First-principles data

## hydroxylated monoclinic ZrO2(-111), with 4.5 bridging OH per nm², full inhibitor layer of 3-hexyne (bound by hexyne + H* → C6H11*), 1.33 nm² cell, 3.0 molecules per nm²
ωB97M-V//r²SCAN+rVV10 results
remark: r2SCAN+rVV10 missed its lab check on layers' densities and losses; sensitive to the site; this layer may not form
average ΔE of reaction per molecule: -1.89 eV
energy change on re-adsorption of the most loosely bound inhibitor molecule: -2.03 eV

## amorphous SiO2 with 4.1 OH/nm², full inhibitor layer of octylphosphonic acid (bound by OctPO3H2 + OH* → PC8H18O3* + H2O), 1.45 nm² periodic slab, molecular surface concentration 4.1 nm⁻²
optB88-vdW//r²SCAN+rVV10 results
remark: r2SCAN+rVV10 missed its lab check on layers' densities and losses; one patch of a glass that a learned potential made; the slab has a lower form
average ΔE of reaction per molecule: -1.10 eV
energy change on re-adsorption of the most loosely bound inhibitor molecule: -1.24 eV

## bare Pt(111), full inhibitor layer of pyridine (bound by pyridine → C5H4N* + ½ H2), 1.67 nm² cell, 4.2 molecules per nm²
r²SCAN+rVV10 results
remark: this method missed its lab check on layers' densities and losses
average ΔE of reaction per molecule: -1.31 eV
energy change on re-adsorption of the most loosely bound inhibitor molecule: -1.03 eV

## clean (001) surface of C54-TiSi2, full inhibitor layer of aniline (bound by aniline → C6H6N* + H*), 1.57 nm² periodic slab, molecular surface concentration 4.5 nm⁻²
RPBE//r²SCAN+rVV10 results
remark: r2SCAN+rVV10 missed its lab check on layers' densities and losses; the full layer is bonded otherwise than a lone molecule; the slab has a lower form
average ΔE of reaction per molecule: 0.02 eV
energy change on re-adsorption of the most loosely bound inhibitor molecule: 1.05 eV

## amorphous HfO2 bearing 6.7 fluorine atoms per square nanometer, full inhibitor layer of butanethiol (bound by BuSH + F* → C4H9S* + HF), 1.19 nm² periodic slab, molecular surface concentration 4.2 nm⁻²
ωB97M-V//r²SCAN+rVV10 results
remark: r2SCAN+rVV10 missed its lab check on layers' densities and losses; one patch of a glass that a learned potential made; sensitive to the site; the full layer is unfavourable at 200 °C and 100 Pa; the slab has a lower form; this layer may not form
average ΔE of reaction per molecule: 0.30 eV
energy change on re-adsorption of the most loosely bound inhibitor molecule: 0.58 eV

## bare TiN(100), full inhibitor layer of trimethoxy(propyl)silane (bound by Si(nPr)(OMe)3 → SiC5H13O2* + CH3O*), 1.78 nm² cell, 1.7 molecules per nm²
r²SCAN+rVV10 results
remark: this method missed its lab check on layers' densities and losses; its electronic state is in doubt
average ΔE of reaction per molecule: -1.92 eV
energy change on re-adsorption of the most loosely bound inhibitor molecule: -1.81 eV

## amorphous Al2O3 with 7.2 OH per nm², full inhibitor layer of phenol (bound by phenol + OH* → C6H5O* + H2O), 1.11 nm² cell, 3.6 molecules per nm²
r²SCAN+rVV10 results
remark: this method missed its lab check on layers' densities and losses; one patch of a glass that a learned potential made; the slab has a lower form
average ΔE of reaction per molecule: -0.40 eV
energy change on re-adsorption of the most loosely bound inhibitor molecule: -0.29 eV

## a-Si3N4 (F: 4.3 nm⁻², NH: 4.3 nm⁻²), full inhibitor layer of aniline (bound by aniline → C6H6N* + H*, opening a bond of the surface), 1.16 nm² periodic slab, molecular surface concentration 3.4 nm⁻²
optB88-vdW//r²SCAN+rVV10 results
remark: r2SCAN+rVV10 missed its lab check on layers' densities and losses; one patch of a glass that a learned potential made; the slab has a lower form; this layer may not form
average ΔE of reaction per molecule: -1.31 eV
energy change on re-adsorption of the most loosely bound inhibitor molecule: -1.13 eV

## wurtzite CoO(0001) with 5.7 bridging OH per nm² (a model of cobalt's native oxide), full inhibitor layer of 3-hexyne (bound by hexyne + H* → C6H11*), 1.40 nm² cell, 2.8 molecules per nm²
HSE06-D3(BJ)//r²SCAN+rVV10 results
remark: r2SCAN+rVV10 missed its lab check on layers' densities and losses; this layer may not form
average ΔE of reaction per molecule: -1.90 eV
energy change on re-adsorption of the most loosely bound inhibitor molecule: -1.82 eV

## H-terminated Si(100)-(2×1), one H per surface dimer atom, full inhibitor layer of butylphosphonic acid (bound by BuPO3H2 + H* → PC4H10O3* + H2), 1.18 nm² periodic slab, molecular surface concentration 5.1 nm⁻²
HSE06-D3(BJ)//r²SCAN+rVV10 results
remark: r2SCAN+rVV10 missed its lab check on layers' densities and losses; this layer may not form
average ΔE of reaction per molecule: -1.50 eV
energy change on re-adsorption of the most loosely bound inhibitor molecule: -1.04 eV

## amorphous Ta2O5 with 4.7 OH/nm², full inhibitor layer of aniline (bound by aniline + OH* → C6H6N* + H2O), 1.27 nm² periodic slab, molecular surface concentration 3.9 nm⁻²
optB88-vdW//r²SCAN+rVV10 results
remark: r2SCAN+rVV10 missed its lab check on layers' densities and losses; one patch of a glass that a learned potential made; the full layer is unfavourable at 200 °C and 100 Pa; the slab has a lower form
average ΔE of reaction per molecule: -0.01 eV
energy change on re-adsorption of the most loosely bound inhibitor molecule: 0.18 eV

## bare Ru(0001) surface, full inhibitor layer of benzaldehyde (bound by benzaldehyde → C7H5O* + ½ H2), 1.57 nm² periodic slab, molecular surface concentration 2.5 nm⁻²
r²SCAN+rVV10 results
remark: this method missed its lab check on layers' densities and losses
average ΔE of reaction per molecule: -2.81 eV
energy change on re-adsorption of the most loosely bound inhibitor molecule: -1.44 eV

## bare Mo(110), full inhibitor layer of aniline (bound by aniline → C6H6N* + ½ H2), 1.54 nm² cell, 2.6 molecules per nm²
RPBE//r²SCAN+rVV10 results
remark: r2SCAN+rVV10 missed its lab check on layers' densities and losses
average ΔE of reaction per molecule: -0.65 eV
energy change on re-adsorption of the most loosely bound inhibitor molecule: -0.08 eV

## bare W(110) surface, full inhibitor layer of trimethoxy(propyl)silane (bound by Si(nPr)(OMe)3 → SiC5H13O2* + CH2O* + ½ H2), 1.48 nm² periodic slab, molecular surface concentration 2.0 nm⁻²
r²SCAN+rVV10 results
remark: this method missed its lab check on layers' densities and losses
average ΔE of reaction per molecule: -2.35 eV
energy change on re-adsorption of the most loosely bound inhibitor molecule: -2.11 eV

## bare Cu(111) surface, full inhibitor layer of diethyl sulfide (bound by Et2S → C4H9S* + ½ H2), 1.48 nm² periodic slab, molecular surface concentration 2.7 nm⁻²
r²SCAN+rVV10 results
remark: this method missed its lab check on layers' densities and losses; the full layer is unfavourable at 200 °C and 100 Pa
average ΔE of reaction per molecule: -0.26 eV
energy change on re-adsorption of the most loosely bound inhibitor molecule: -0.17 eV

## disordered RuO2 layer on Ru(0001), with 3.8 OH per nm² (a model of ruthenium's native oxide), full inhibitor layer of (dimethylamino)trimethylsilane (bound by SiMe3(NMe2) + H* → SiC3H9* + C2H7N), 1.57 nm² cell, 2.5 molecules per nm²
rev-vdW-DF2//r²SCAN+rVV10 results
remark: r2SCAN+rVV10 missed its lab check on layers' densities and losses; its electronic state is in doubt; one patch of a glass that a learned potential made
average ΔE of reaction per molecule: -0.81 eV
energy change on re-adsorption of the most loosely bound inhibitor molecule: -0.47 eV